First-principles data

Crystal & System & Method & Remark & Result \\
\hline
TiN(111) with a full NH adlayer extending the nitrogen sublattice & surface N atom (bonded to H and 3 Ti, and to Al of the adsorbate; donating an H bond to N; 0.2 Å above the adsorbate-free surface's top heavy atom) beside intact adsorbed AlMe3, coverage 1.08 per nm² & r²SCAN ΔSCF on r²SCAN+rVV10 geometries & its lab check passed, but had no case like this; an idealized termination & core-level N 1s binding energy (from the Fermi level, calibrated to one measured line) 396.95 eV; core-level N 1s binding-energy shift (relative to the substrate's own line) -0.27 eV; initial-state part of the N 1s shift (relative to the substrate's own line) -0.84 eV; final-state (screening) part of the N 1s shift (relative to the substrate's own line) 0.57 eV \\
α-cristobalite SiO$_{2}$(101) surface with 4.9 NH$_{2}$ groups per nm² & surface N atom (bonded to H and Si, and to Sn of the adsorbate; donating an H bond to N; level with the adsorbate-free surface's top heavy atom) beside the adsorbed product of the step N-H* + Sn(NMe2)4 → N-Sn(NMe2)3* + HNMe2, coverage 0.61 per nm² & PBEsol ΔSCF on r²SCAN+rVV10 geometries & its lab check passed, but had no case like this; one of several forms of this termination; the surface is metastable, as it has a lower form; the product may have lower forms & core-level N 1s binding energy (from the vacuum level of the adsorbate-free surface, calibrated to one measured line) 401.86 eV \\
bare W(110) surface & N atom (bonded to 2 C and Ti) of intact adsorbed Ti(NMe2)4, coverage 0.88 per nm² & r²SCAN ΔSCF on r²SCAN+rVV10 geometries & its lab check passed, but had no case like this; at best metastable, as a reacted form is lower; the hole is probably overscreened in this small cell; a charge-transfer final state, so the main line may lie higher & core-level N 1s binding energy (from the Fermi level, calibrated to one measured line) 397.92 eV \\
hydroxylated wurtzite ZnO(0001) (5.6 bridging OH/nm²) & N atom (in C5H15N2Sn; bonded to 2 C and Sn) of the adsorbed product of the step O-H* + SnMe(NMe2)3 → O-SnMe(NMe2)2* + HNMe2, coverage 0.92 per nm² & r²SCAN ΔSCF on r²SCAN+rVV10 geometries & its lab check passed, but had no case like this; the slab has an unscreened polarization field; the slab's own field lowers the top's lines by roughly 0.2 eV against the substrate's; the product may have lower forms & core-level N 1s binding energy (from the vacuum level of the adsorbate-free surface, calibrated to one measured line) 400.90 eV \\
bare (0001)-oriented β-Si$_{3}$N$_{4}$ surface & surface N atom (bonded to 2 Si, and to Si of the adsorbate; 0.2 Å below the adsorbate-free surface's top heavy atom) beside reacted SiH2(NEt2)2 (split into C8H21N2Si (on N and Si) and H (on Si)), coverage 0.67 per nm² & HSE06 ΔSCF on r²SCAN+rVV10 geometries & its lab check passed, but had no case like this; the surface is metastable, as it has a lower form; other products may be lower & core-level N 1s binding energy (from the vacuum level of the adsorbate-free surface, calibrated to one measured line) 403.36 eV; core-level N 1s binding-energy shift (relative to the substrate's own line) 0.70 eV \\
bare, unpassivated (-111) surface of the monoclinic polymorph of ZrO$_{2}$ & N atom (bonded to H and 2 C, and to Zr of the surface) of intact adsorbed HNMe2, coverage 0.75 per nm² & r²SCAN ΔSCF on r²SCAN+rVV10 geometries & its lab check passed, but had no case like this & core-level N 1s binding energy (from the vacuum level of the adsorbate-free surface, calibrated to one measured line) 405.06 eV \\
clean Cu$_{2}$O(111) & N atom (bonded to 2 H and C, and to Cu of the surface) of intact adsorbed aniline, coverage 0.81 per nm² & r²SCAN ΔSCF on r²SCAN+rVV10 geometries & its lab check passed, but had no case like this; another termination may be more stable; the surface is metastable, as it has a lower form; includes a rearrangement of the slab & core-level N 1s binding energy (from the vacuum level of the adsorbate-free surface, calibrated to one measured line) 406.16 eV \\
hydroxylated monoclinic HfO2(001), with 7.6 bridging OH per nm² & N atom (bonded to 2 C and Hf, and to Hf of the surface) of intact adsorbed HfCp(NMe2)3, coverage 0.95 per nm² & r²SCAN ΔSCF on r²SCAN+rVV10 geometries & its lab check passed, but had no case like this; partly dissociated, with a bond stretched by over 18%; at best metastable, as a reacted form is lower & core-level N 1s binding energy (from the vacuum level of the adsorbate-free surface, calibrated to one measured line) 402.57 eV \\
clean GaN(10-10) & surface N atom (bonded to 3 Ga, and to Mg of the adsorbate; 0.1 Å above the adsorbate-free surface's top heavy atom) beside intact adsorbed MgCp2, coverage 1.01 per nm² & r²SCAN ΔSCF on r²SCAN+rVV10 geometries & its lab check passed, but had no case like this; partly dissociated, with a bond stretched by over 18% & core-level N 1s binding energy (from the vacuum level of the adsorbate-free surface, calibrated to one measured line) 401.61 eV; core-level N 1s binding-energy shift (relative to the substrate's own line) -0.18 eV; initial-state part of the N 1s shift (relative to the substrate's own line) -0.23 eV; final-state (screening) part of the N 1s shift (relative to the substrate's own line) 0.05 eV \\
pristine (0001) facet of α-phase Al$_{2}$O$_{3}$ & N atom (bonded to 2 C and Ta; one of 3 alike) of intact adsorbed Ta(NMe2)5, coverage 0.73 per nm² & r²SCAN ΔSCF on r²SCAN+rVV10 geometries & its lab check passed, but had no case like this; partly dissociated, with a bond stretched by over 18%; at best metastable, as a reacted form is lower & core-level N 1s binding energy (from the vacuum level of the adsorbate-free surface, calibrated to one measured line) 403.70 eV \\
a-InGaZnO$_{4}$ functionalized with OH at 6.9 groups/nm² & N atom (bonded to H, C and Si, and to Ga of the surface) of intact adsorbed SiH2(NHtBu)2, coverage 0.43 per nm² & HSE06 ΔSCF on r²SCAN+rVV10 geometries & its lab check passed, but had no case like this; one small patch, and a learned potential made the glass; the surface is metastable, as it has a lower form; a bond of the surface opens & core-level N 1s binding energy (from the vacuum level of the adsorbate-free surface, calibrated to one measured line) 403.72 eV \\
Ti$_{3}$AlC(001)/a-HfO$_{2}$/Ti$_{3}$AlC(001) MIM structure & added N atom (bonded to 3 Ti at 2.01 to 2.34 Å, 2 Al at 2.07 to 2.09 Å and 1 Hf at 2.34 Å; 0.3 Å outside the electrode's outer plane) at interstitial N (0.3 Å outside the electrode's outer plane) in a stack & PBEsol ΔSCF on r²SCAN geometries & atoms' shifts narrowly missed their lab check; one small model of the interface; the stack's own moments are left out; the oxide's binding energies are probably too high & core-level N 1s binding energy (from the Fermi level, calibrated to one measured line) 397.42 eV \\